At the LAK with a full core hole on r2SCAN geometries level, an O atom (neighbours Ga at 1.76 Å (which has 3 O), In at 2.06 Å (6 O), Zn at 2.17 Å (5 O); 3.11 Å from the defect) at an O vacancy (charge +2; the missing O was bonded to 2 In and 2 Ga; nearest metals Ga at 2.4 Å, In at 2.5 Å, Ga at 2.6 Å, In at 2.9 Å and In at 3.6 Å) in a-InGaZnO (In:Ga:Zn = 2:3:1) (convolved with a 1 eV broadening function, energies calibrated on the observed peak of ZnO) (remark: such values missed their lab check; a learned potential made the glass) shows an O K-edge XAS peak position (5th of 5 peaks) of 545.5 eV.